First-principles data

optB88-vdW//rev-vdW-DF2 run on the reaction RhH(CO)4* → Rh(CO)4* + H* on Rh(111) precovered with 9.9 H per nm², 1.01 nm² cell (remark: the same calculation in rev-vdW-DF2 missed its lab check on clean surfaces' barriers; the clean surface's value is doubtful) finished: ΔΔE_TS (covered − clean, each vs. gas phase) = 0.26 eV